[HSE06] LaSeO3F in P2_1/m, #11: cell volume per atom = 19.6 A^3/atom
[HSE06] In5P2AsNSb in Cm: theoretical bandgap = 0.00 eV
[MACE-MPA-0 (machine-learned potential)] Pb2ZnBeAs4 in I-4, #82: C44 = 27.76 GPa, max. Γ phonon freq. (computed cell) = 514.0 cm-1, Poisson's ratio from the Hill-averaged bulk and shear moduli = 0.340, polycrystalline longitudinal sound velocity = 3.611 km s⁻¹, polycrystalline transverse sound velocity = 1.779 km s⁻¹, elastic Debye temperature θ_D = 202.7 K
[PBEsol] ZnFe2MnN in P4/mmm, #123, +1% (110) biaxial strain (remark: without LO-TO splitting): highest phonon wavenumber at q = 0 (without LO–TO splitting) = 576 cm-1
[r²SCAN] AlCuMg2Se4 in I-42m, #121, -1.5% (100) biaxial strain (remark: without LO-TO splitting): highest phonon wavenumber at q = 0 (without LO–TO splitting) = 355 cm-1
[r²SCAN] CdNaSb in P4/nmm, #129: electron band mass = 0.20 m_0
[WC] CrRbTeS in Cm, #8: net spin moment = 0.75 μB per atom
[r²SCANh] Hg3BeS2Se2 in Fmm2, #42, +2% biaxial strain parallel to (001), zero out-of-plane strain: theoretical bandgap = 1.01 eV
[PBEsol] Fr2Se3 in Cmc21: electron band mass = 0.47 m_0
[HSEsol] Ti2TaSiC4 in P3m1, #156: C33 = 318.5 GPa, C44 = 45.90 GPa, Poisson's ratio from the Hill-averaged bulk and shear moduli = 0.347, polycrystalline longitudinal sound velocity = 7.097 km s⁻¹, polycrystalline transverse sound velocity = 3.438 km s⁻¹, elastic Debye temperature θ_D = 497.2 K
[r²SCAN] Cu2AgMg in I-4m2, #119: phonon-limited basal-plane resistivity at 300 K = 3.846 uOhm cm, ρ_c (phonon-limited, 300 K) = 3.624 uOhm cm, λ = 0.230, mean free path of electrons at 300 K = 22.04 nm
[HSE06] In2Zn3Te2 in R-3m, #166, in the unit cell of Ni3In2Te2 (remark: doubtful): N(E) within ~0.2 eV of E_F = 0.258 states/eV per atom